DFT results

We ran ωB97M-V/C-PCM//B3LYP-D4 on the aqueous Cd(OH)(H₂O)₂-TeH + H₃PO₄ reaction (Cd–Te cleavage, CdTe cluster model) (microsolvated by 3 extra waters, 1 mol/L etchant, metal binds the entering ligand first) (remark: this method missed its lab check; the metal has fewer neighbors than in many solids, so may react far more easily than its film; the metal may hold too few waters; ωB97M-V's barriers on metals are below measured ones) and found that its Gibbs energy barrier at 25 °C (largest rise from the reactants or any minimum reached first) is 50.4 kJ/mol and its log10 of the Eyring rate per bond in s⁻¹ (25 °C, 1 mol/L of etchant) is 4.0.